Simulation summary

## zinc-blende AlP (F-43m), (110) surface, 7.7 Å film
GGA-PBEsol results
surface energy: 0.99 J/m2

## rhombohedral NaMoO2 (11-20) surface (No. 166), 4.2 Å film
r²SCAN results
remark: doubtful: it includes the strain energy of another functional's geometry
surface energy: 1.43 J/m2

## CeFeSi (P4/nmm), (100) surface, 4.0 Å film
CHGNet 0.3.0 (machine-learned potential) results
surface energy: 0.85 J/m2

## cubic Al3Zn (111) surface (No. 221), 11.6 Å film
GGA-PBEsol results
remark: doubtful: it includes the strain energy of another functional's geometry
surface energy: 0.94 J/m2

## C54 titanium disilicide (001) surface (No. 70), 10.7 Å film
GGA-PBE results
surface energy: 1.90 J/m2

## cubic indium nitride (InN) (No. 216), (110) facet, 7.1 Å film
GGA-PBE results
remark: doubtful: it includes the strain energy of another functional's geometry
surface energy: 1.30 J/m2

## orthorhombic PtPdGeSi (100) surface (No. 31), 5.4 Å film
LDA results
remark: doubtful: it includes the strain energy of another functional's geometry
surface energy: 1.60 J/m2

## Mg2SnSiN4 (I-4), (100) surface, 7.1 Å film
PET-MAD-S 1.6 (machine-learned potential) results
surface energy: 3.14 J/m2

## AuCu3-type LaBi3 (111) surface, 11.6 Å film
LDA (VWN) results
remark: doubtful: it includes the strain energy of another functional's geometry
surface energy: 0.60 J/m2

## NbAs (I41md), (110) surface, 6.1 Å film
optB88-vdW results
remark: doubtful: it includes the strain energy of another functional's geometry
surface energy: 1.91 J/m2

## trigonal HfTi2N3 (10-10) surface (No. 164), 7.9 Å film
PET-OMat-S (machine-learned potential) results
surface energy: 2.47 J/m2

## hexagonal hafnium nitride (HfN) (No. 194), (10-10) facet, 8.2 Å film
LDA results
remark: doubtful: it includes the strain energy of another functional's geometry
surface energy: 2.58 J/m2